Simulation summary

## Si(110), with one F on each top Si atom, etch step (*Si)SiF3 + Br(g) → *Si• + SiBrF3(g) (Br• breaking the last Si-Si back bond; once the site has reacted with 2 F2), 1.25 nm² cell
transition-state theory on HSE06-D3(BJ)//r²SCAN+rVV10 results
remark: this method missed its lab check on barriers; a lower path may exist; semilocal DFT tends to lower or remove radicals' barriers
log10 of the rate coefficient in s⁻¹ for crossing the activation barrier from the adsorbed state, 25 °C: 0.6
log10 of the rate coefficient in s⁻¹ for crossing the activation barrier from the adsorbed state, 250 °C: 5.6

## H-Ge(111) surface with each top Ge atom singly terminated, etch step (*Ge)GeH3 + *Ge-H → *Ge + *Ge + GeH4(g) (GeH4 leaving, with a neighbour's H; once the site has reacted with 2 H2), A_cell = 1.25 nm²
transition-state theory on RPBE//r²SCAN+rVV10 results
remark: r2SCAN+rVV10 missed its lab check on barriers
lg(k/s⁻¹) for surmounting the energy barrier at 25 °C: -0.3
lg(k/s⁻¹) for surmounting the energy barrier at 250 °C: 5.8
lg(k/s⁻¹) for surmounting the energy barrier at 600 °C: 9.0

## β-Si3N4(0001) terminated with 6.0 NH2 and 6.0 NH groups per nm², reaction N-SiH2(NMe2)* + NH3 → N-SiH2(NH2)* + HNMe2 (co-reactant's ligand exchange; following N-H* + SiH2(NMe2)2 → N-SiH2(NMe2)* + HNMe2; the grafted Si is bonded to one NH of the surface), A_cell = 1.50 nm²
transition-state theory on r²SCAN+rVV10 results
remark: this method missed its lab check on barriers
log10(k_f/s⁻¹) at 300 °C starting from the adsorbed pre-reaction complex: -1.8
log10(k_f/s⁻¹) at 400 °C starting from the adsorbed pre-reaction complex: -0.1

## amorphous SiO2 surface bearing 4.1 OH groups per nm², reaction O-H* + O-Fe(C5H5)* → (O)2Fe* + CpH (later ligand exchange; following O-H* + FeCp2 → O-Fe(C5H5)* + CpH; the grafted Fe is bonded to one O and one OH of the surface), in-plane supercell area 1.45 nm²
transition-state theory on r²SCAN+rVV10 results
remark: this method missed its lab check on barriers; a spin crossing wasn't calculated; a structure isn't fully relaxed; may be largely strain; one patch of a glass that a learned potential made; the path was followed in a higher electronic state
decadic logarithm of the kinetic constant for passing over the barrier, k in s⁻¹, at 100 °C: -7.7
decadic logarithm of the kinetic constant for passing over the barrier, k in s⁻¹, at 200 °C: -3.5
decadic logarithm of the kinetic constant for passing over the barrier, k in s⁻¹, at 300 °C: -0.8
decadic logarithm of the kinetic constant for passing over the barrier, k in s⁻¹, at 400 °C: 1.1